Simulation summary

PET-OMAD-S (machine-learned potential) run on In8Ga4Sb9P3 (Fmm2) finished: Hill shear modulus = 22.43 GPa, E_Hill = 58.34 GPa, highest zone-center phonon frequency of the computed cell = 311.0 cm-1, ΔH_mix relative to In2GaP3 (P-4m2) and In2GaSb3 (P-4m2) = 18.45 meV per atom, ν (Hill average) = 0.300, hardness (Vickers, empirical estimate) = 3.387 GPa
PET-OMat-S (machine-learned potential) run on Ga2Al2BP5 (Cm) finished: Hill shear modulus = 57.20 GPa, E_Hill = 141.3 GPa, highest zone-center phonon frequency of the computed cell = 652.4 cm-1, ΔH_mix relative to Ga2Al3P5 (Cm) and Ga2B3P5 (Cm) = 53.12 meV per atom, ν (Hill average) = 0.236, hardness (Vickers, empirical estimate) = 8.637 GPa
MACE-MPA-0 (machine-learned potential) run on Au2 Pd6 Pt1 (C2/m) finished: Hill shear modulus = 46.05 GPa, E_Hill = 125.7 GPa, ν (Hill average) = 0.365, longitudinal wave velocity of the polycrystalline aggregate = 3.916 km s⁻¹, speed of sound (shear waves, polycrystal) = 1.806 km s⁻¹, elastic Debye temperature θ_D = 240.2 K
PBEsol run on Be1 Hg4 Te5 (Cm) finished: Hill shear modulus = 16.74 GPa, E_Hill = 44.60 GPa, ν (Hill average) = 0.332, longitudinal wave velocity of the polycrystalline aggregate = 2.955 km s⁻¹, speed of sound (shear waves, polycrystal) = 1.481 km s⁻¹, elastic Debye temperature θ_D = 156.5 K